Computed values

Calculations on monoclinic Y$_{3}$ZnTe (space group C2/m, no. 12) with r2SCAN+rVV10 yield a states at the Fermi level per eV per atom of its element (Y 4d) of 0.71, a states at the Fermi level per eV per atom of its element (Zn 3d) of 0.013, a states at the Fermi level per eV per atom of its element (Te 5s) of 0.009 and a states at the Fermi level per eV per atom of its element (Te 5p) of 0.043.
Calculations on tetragonal Sc$_{3}$RhO (space group I4/mcm, no. 140) with r²SCAN yield a field gradient Vzz (Rh) of 4.30 ×10²¹ V/m², a field gradient's asymmetry (Rh) of 0.00, a field gradient Vzz (O) of -0.22 ×10²¹ V/m², a field gradient's asymmetry (O) of 0.00, a quadrupole coupling size (O) of 0.139 MHz and a highest NQR line (O) of 0.042 MHz.
Calculations on the strontium nickel ruthenium oxide Sr2NiRuO6 (space group I4/m, No. 87) with r2SCAN+U yield a density of 5.96 g/cm³.
Calculations on tetragonal PaCo$_{3}$P (space group I4mm, no. 107) with r²SCAN yield an absorption of a small sphere in water (400 to 700 nm) of 9.5 μm²/μm³ and an absorption of a small sphere in water (700 to 1350 nm) of 3.4 μm²/μm³.
With r²SCAN, we obtain for tetragonal Ta$_{2}$NiRuSn$_{2}$ (space group I-42d, no. 122) a distance to the next valence band of 0.35 eV.
Calculations on BiFeVO5 (space group P-1) with r2SCAN+U shifted to the HSE06 gap yield a refractive index at long wavelengths of 2.25, an electronic permittivity of 5.05, a refractive index at 589 nm of 2.40, a birefringence at long wavelengths of 0.085, a birefringence at 589 nm of 0.136 and an onset of direct absorption at 1 per μm of 2.26 eV.
Calculations on La4O3N2 (space group C2/m) with r²SCAN yield an electrons per atom (filled shells, La 5d) of 1.4, a band centre from the valence band top (filled shells, La 5d) of -1.94 eV, an electrons per atom (filled shells, La 4f) of 0.2, a band centre from the valence band top (filled shells, La 4f) of -1.21 eV, an electrons per atom (filled shells, O 2p) of 4.8 and a band centre from the valence band top (filled shells, O 2p) of -2.52 eV.
Calculations on tetragonal Sr$_{4}$YMg$_{5}$ (space group P4/mmm, no. 123) with r²SCAN yield a magnetisation of 0.008 T and a spin polarisation at Fermi level of -3 %.
With r²SCAN, we obtain for orthorhombic Ca$_{3}$Zn$_{9}$Al$_{2}$ (space group Immm, no. 71) a states at the Fermi level of 0.38 per eV per atom.
Calculations on orthorhombic Ca$_{2}$Zn$_{3}$Ga (space group Fmmm, no. 69) with r²SCAN yield a states at the Fermi level of 0.52 per eV per atom.
Calculations on FeRu2Al3 (space group P4/mmm) with r²SCAN yield a permittivity at 633 nm (ε1) of 1.2 and a permittivity at 633 nm (ε2) of 17.
Calculations on rhombohedral ScCl (space group R-3m, no. 166) with r2SCAN+rVV10 yield a site moments (Sc) of 0.39 μB.